{"formula": "AlAgY", "sg": "C2/m, monoclinic", "xc": "r²SCAN", "aggregate shear-wave velocity VS [km s⁻¹]": 2.693, "Debye temperature from elastic constants [K]": 321.1}
{"formula": "Hg2Zn3Se2STe2", "sg": "P1", "case": "P1 order with 59% unlike pairs", "xc": "Stillinger-Weber (force field)", "aggregate shear-wave velocity VS [km s⁻¹]": 1.949, "Debye temperature from elastic constants [K]": 218.7}
{"formula": "SnThSe3", "sg": "P2_1/m, monoclinic", "xc": "r²SCAN", "aggregate shear-wave velocity VS [km s⁻¹]": 1.943, "Debye temperature from elastic constants [K]": 209.2}
{"formula": "Al7PAs4Sb2", "sg": "R3m, rhombohedral", "xc": "r²SCAN", "aggregate shear-wave velocity VS [km s⁻¹]": 3.319, "Debye temperature from elastic constants [K]": 378.9}
{"formula": "CdPb2S2Se", "sg": "C2, monoclinic", "xc": "PET-MAD-S 1.6 (machine-learned potential)", "aggregate shear-wave velocity VS [km s⁻¹]": 1.554, "Debye temperature from elastic constants [K]": 177.2}
{"formula": "CdTa2", "sg": "Fmmm, orthorhombic", "xc": "SG4", "aggregate shear-wave velocity VS [km s⁻¹]": 2.154, "Debye temperature from elastic constants [K]": 272.2}
{"formula": "AlCd2AgS4", "sg": "Aem2, orthorhombic", "xc": "SevenNet-0 (machine-learned potential)", "aggregate shear-wave velocity VS [km s⁻¹]": 1.938, "Debye temperature from elastic constants [K]": 225.4}
{"formula": "Zn3MgSr4Ge4", "sg": "C2/m, monoclinic", "xc": "PET-OMat-S (machine-learned potential)", "aggregate shear-wave velocity VS [km s⁻¹]": 2.478, "Debye temperature from elastic constants [K]": 275.8}